Simulation summary

SevenNet-l3i5 (machine-learned potential) gives Re3Fe2Co3 (Pm) a V/N of 12.5 A^3/atom.

HSE12s predicts that MoNi7 (P-6m2) (+1% biaxial strain in the (0001) plane) has a calculated bandgap energy of 0.00 eV.

r2SCAN gives MgZrGa6 (C2/m) (P4/mmm order) a lattice parameter a of 8.252 Å, a unit cell dimension b of 8.296 Å, a c lattice constant of 4.026 Å, a ρ_calc of 6.433 g cm⁻³ and a mean nearest-neighbour (NN) spacing of 2.865 Å.

mTASK gives Ba2IrAu (R3m) (remark: doubtful: the average over energy may be far from the value at the Fermi level itself, and can even change the other way) a DOS within ~0.2 eV of EF of 0.557 states/eV per atom.

PET-OMat-S+D3(BJ) (machine-learned potential) predicts that PbH3Br (Cmc21) has a V/N of 18.8 A^3/atom.

SevenNet-0 (machine-learned potential) predicts that Fe2Te3 (R-3) has a lowest Γ-point phonon frequency excluding acoustic modes (imaginary reported as negative) of 57.42 1/cm.

HSE06+D3(BJ) gives MnBr2 (C2/m) (remark: doubtful) an electron effective mass m* of 1.31 m₀.

PET-OMat-S (machine-learned potential) predicts that zinc blende SiGe (F-43m) (+2% uniaxial strain along [001]) has a V/N of 22.2 A^3/atom.